EtSH adsorbed on W(110), with half a layer of O in threefold hollows (2×1), 0.88 intact molecules per nm² by rev-vdW-DF2 (remark: not checked against measurements; at best metastable, as a reacted form is lower in r2SCAN+rVV10) -> binding energy to the surface (negative if bound) -1.10 eV
O3 adsorbed on bare Ni(111), coverage 1.20 per nm², intact by r²SCAN+rVV10 (remark: this method missed its lab check; a lower site may have been missed; at best metastable, as a reacted form is lower in r2SCAN+rVV10) -> binding energy to the surface (negative if bound) -3.59 eV
adsorbed HF on Al-terminated Al3Ta(110) by r²SCAN+rVV10//rev-vdW-DF2 (remark: the same calculation in rev-vdW-DF2 missed its lab check) -> ΔE_ads (negative for stable adsorption) -0.31 eV
NiCp2 adsorbed on bare α-Al2O3(0001), 0.73 intact molecules per nm² by rev-vdW-DF2//r²SCAN+rVV10 (remark: not checked against measurements; partly dissociated, with a bond stretched by over 18%) -> binding energy to the surface (negative if bound) -1.51 eV
SiMeCl3 adsorbed on Ru(0001), with a quarter layer of O in hcp hollows (2×2), 0.99 intact molecules per nm² by vdW-DF2 (remark: not checked against measurements; at best metastable, as a reacted form is lower in r2SCAN+rVV10) -> binding energy to the surface (negative if bound) -0.55 eV
adsorbed CH3I on Si-terminated CoSi2(111) by r²SCAN+rVV10//rev-vdW-DF2 (remark: the same calculation in rev-vdW-DF2 missed its lab check) -> ΔE_ads (negative for stable adsorption) -0.66 eV, formation energy (gas-phase references: CH4, HI, H2) 0.08 eV
adsorbed CH3NCH2 on Mo(111) by optB88-vdW//rev-vdW-DF2 (remark: the same calculation in rev-vdW-DF2 missed its lab check) -> ΔE_ads (negative for stable adsorption) -2.28 eV, formation energy (gas-phase references: CH4, NH3, H2) 0.76 eV
CO2 on fluorinated monoclinic HfO2(001) with F_br at 7.6 nm⁻², 0.95 intact molecules per nm² by RPBE-D3//r²SCAN+rVV10 (remark: not checked against measurements; one of several forms of this termination; the surface is metastable, as it has a lower form) -> binding energy to the surface (negative if bound) -0.30 eV
Si2H6/t-WSi2(112) (Si-terminated) by r²SCAN+rVV10//rev-vdW-DF2 (remark: the same calculation in rev-vdW-DF2 missed its lab check) -> ΔE_ads (negative for stable adsorption) -0.38 eV, E_f (vs. SiH4(g), H2(g)) -0.26 eV
H2O adsorbed on α-quartz SiO2(10-10) with 7.6 vicinal silanols per nm², 0.76 intact molecules per nm² by r²SCAN+rVV10 (remark: this method missed its lab check) -> binding energy to the surface (negative if bound) -0.65 eV
CH3CHO on CsCl-type RuSi(110) terminated by both Ru and Si by r²SCAN+rVV10//rev-vdW-DF2 (remark: the same calculation in rev-vdW-DF2 missed its lab check) -> ΔE_ads (negative for stable adsorption) -0.81 eV, formation energy (gas-phase references: CH4, H2O, H2) 2.06 eV
SiH2(NHtBu)2 adsorbed on Si(100)-(2×1), with one Cl on each dimer atom, 0.42 intact molecules per nm² by HSE06-D3//r²SCAN+rVV10 (remark: not checked against measurements) -> binding energy to the surface (negative if bound) -0.54 eV
BuSH adsorbed on bare RuAl(110), 1.00 intact molecules per nm² by rev-vdW-DF2 (remark: the same calculation in r2SCAN+rVV10 missed its lab check; at best metastable, as a reacted form is lower in r2SCAN+rVV10) -> binding energy to the surface (negative if bound) -1.75 eV
HCl adsorbed on Si-terminated MnP-type RhSi(011) (axes b < a < c) by rev-vdW-DF2 (remark: this method missed its lab check) -> ΔE_ads (negative for stable adsorption) -0.34 eV
SiMe2Cl2 adsorbed on bare anatase TiO2(101), 0.86 intact molecules per nm² by rev-vdW-DF2//r²SCAN+rVV10 (remark: not checked against measurements; at best metastable, as a reacted form is lower in r2SCAN+rVV10) -> binding energy to the surface (negative if bound) -0.69 eV
adsorbed WCl5 on clean MgO(100), 0.71 intact molecules per nm² by RPBE-D3//r²SCAN+rVV10 (remark: not checked against measurements; a bond of the surface opens) -> binding energy to the surface (negative if bound) -2.80 eV
AsH3 on the hydroxylated (-111) facet of monoclinic-phase ZrO2 bearing 4.5 bridging OH nm⁻², 0.75 intact molecules per nm² by ωB97M-V//r²SCAN+rVV10 (remark: not checked against measurements) -> binding energy to the surface (negative if bound) -0.57 eV
SiO adsorbed on NiSi(111) exposing both Ni and Si atoms by r²SCAN+rVV10//rev-vdW-DF2 (remark: the same calculation in rev-vdW-DF2 missed its lab check) -> ΔE_ads (negative for stable adsorption) -3.84 eV, formation energy (gas-phase references: H2O, SiH4, H2) -2.09 eV
HCl/a-Si3N4 (4.3 NH2 nm⁻², 4.3 NH nm⁻²), 0.86 intact molecules per nm² by CCSD(T)-corrected RPA+rSE//r²SCAN+rVV10 (remark: not checked against measurements; one small patch, and a learned potential made the glass; the surface is metastable, as it has a lower form; at best metastable, as a reacted form is lower in r2SCAN+rVV10) -> binding energy to the surface (negative if bound) -0.22 eV
CoCp(CO)2 adsorbed on hydroxylated bixbyite Y2O3(111), with 3.1 bridging OH per nm², 0.52 intact molecules per nm² by rev-vdW-DF2//r²SCAN+rVV10 (remark: not checked against measurements; a bond of the surface opens) -> binding energy to the surface (negative if bound) -1.40 eV
GaEt3 adsorbed on hydroxylated wurtzite ZnO(10-10), with 3.0 terminal OH, 3.0 bridging OH and 3.0 H2O per nm², 0.75 intact molecules per nm² by r²SCAN+rVV10 (remark: not checked against measurements) -> binding energy to the surface (negative if bound) -1.26 eV
SiH2Br2* on the Si-terminated hexagonal MoSi2(10-11) surface by rev-vdW-DF2 (remark: this method missed its lab check) -> ΔE_ads (negative for stable adsorption) -0.49 eV, formation energy (gas-phase references: HBr, SiH4, H2) -2.01 eV
atomic Cl adsorbed on clean Ta(110), 0.81 adsorbates per nm² by RPA@PBEsol//r²SCAN+rVV10 (remark: not checked against measurements) -> binding energy to the surface (negative if bound) -4.39 eV
atomic F adsorbed on a free monolayer of h-BN, 0.74 adsorbates per nm² by RPBE-D3//r²SCAN+rVV10 (remark: not checked against measurements; the gap nearly closes, so it's sensitive to the cell and method) -> binding energy to the surface (negative if bound) -1.67 eV, E(adsorbate/surface) − E(surface) − ½E(F2) -0.69 eV